Simulation summary

compound & space group & measured & functional & result \\
\hline
CoAlB$_{3}$O$_{7}$(OH) & Fmm2 & - & r2SCAN meta-GGA & mean linear thermal expansion at 300 K in the full quasi-harmonic approximation by r2SCAN 4.3 10⁻⁶/K; share of the positive part of the expansion at 300 K that modes with a negative Grüneisen parameter cancel, by r2SCAN 0.00 % \\
Th$_{2}$ZrNbSb$_{2}$ & Immm & - & r2SCAN meta-GGA & mean linear thermal expansion at 300 K in the full quasi-harmonic approximation by r2SCAN 8.1 10⁻⁶/K; share of the positive part of the expansion at 300 K that modes with a negative Grüneisen parameter cancel, by r2SCAN 0.00 % \\
LuZrO$_{3}$F & P2$_{1}$ & - & r2SCAN meta-GGA & mean linear thermal expansion at 300 K in the full quasi-harmonic approximation by r2SCAN 7.6 10⁻⁶/K; share of the positive part of the expansion at 300 K that modes with a negative Grüneisen parameter cancel, by r2SCAN 0.00 % \\
Ruddlesden-Popper Ba$_{2}$ZrO$_{4}$ & I4/mmm & - & r2SCAN meta-GGA & mean linear thermal expansion at 300 K in the full quasi-harmonic approximation by r2SCAN 10.6 10⁻⁶/K; share of the positive part of the expansion at 300 K that modes with a negative Grüneisen parameter cancel, by r2SCAN 0.00 %; lowest thermal expansion in any direction at 300 K by r2SCAN 9.0 10⁻⁶/K; highest thermal expansion in any direction at 300 K by r2SCAN 11.8 10⁻⁶/K \\
orthorhombic-I HfO$_{2}$ & - & HfO2 (monoclinic, P21/c): linear thermal expansion coefficient 6.45 10⁻⁶/K (298 to 1973 K) & r2SCAN meta-GGA & mean linear thermal expansion at 300 K in the full quasi-harmonic approximation by r2SCAN 5.9 10⁻⁶/K; share of the positive part of the expansion at 300 K that modes with a negative Grüneisen parameter cancel, by r2SCAN 0.00 % \\
Mo$_{4}$Co$_{3}$Si$_{5}$ & Amm2 & - & r2SCAN meta-GGA & mean linear thermal expansion at 300 K in the full quasi-harmonic approximation by r2SCAN 8.2 10⁻⁶/K; share of the positive part of the expansion at 300 K that modes with a negative Grüneisen parameter cancel, by r2SCAN 0.00 % \\
CdIn$_{2}$GeAs$_{4}$ & I$\bar{4}$2m & - & r²SCAN+rVV10 & mean linear thermal expansion at 300 K in the full quasi-harmonic approximation by r2SCAN 5.8 10⁻⁶/K; share of the positive part of the expansion at 300 K that modes with a negative Grüneisen parameter cancel, by r2SCAN 21 % \\
Sr$_{2}$Hf$_{7}$O$_{16}$ & R$\bar{3}$ & - & r2SCAN meta-GGA & mean linear thermal expansion at 300 K in the full quasi-harmonic approximation by r2SCAN 7.1 10⁻⁶/K; share of the positive part of the expansion at 300 K that modes with a negative Grüneisen parameter cancel, by r2SCAN 0.00 %; lowest thermal expansion in any direction at 300 K by r2SCAN 6.7 10⁻⁶/K; highest thermal expansion in any direction at 300 K by r2SCAN 7.0 10⁻⁶/K \\
α-Al$_{2}$O$_{3}$ & - & linear thermal expansion coefficient 8.3 10⁻⁶/K (sapphire, single crystal) & r2SCAN meta-GGA & mean linear thermal expansion at 300 K in the full quasi-harmonic approximation by r2SCAN 5.7 10⁻⁶/K; share of the positive part of the expansion at 300 K that modes with a negative Grüneisen parameter cancel, by r2SCAN 0.00 % \\
Sc$_{3}$Ni$_{5}$Cu$_{7}$Cd$_{3}$ & P3m1 & - & r2SCAN meta-GGA & mean linear thermal expansion at 300 K in the full quasi-harmonic approximation by r2SCAN 14.3 10⁻⁶/K; share of the positive part of the expansion at 300 K that modes with a negative Grüneisen parameter cancel, by r2SCAN 0.00 % \\
W$_{4}$Tc & I4/m & - & r2SCAN meta-GGA & mean linear thermal expansion at 300 K in the full quasi-harmonic approximation by r2SCAN 5.0 10⁻⁶/K; share of the positive part of the expansion at 300 K that modes with a negative Grüneisen parameter cancel, by r2SCAN 0.00 % \\
BeWN$_{2}$ & R3m & - & r2SCAN meta-GGA & mean linear thermal expansion at 300 K in the full quasi-harmonic approximation by r2SCAN 5.0 10⁻⁶/K; share of the positive part of the expansion at 300 K that modes with a negative Grüneisen parameter cancel, by r2SCAN 0.00 % \\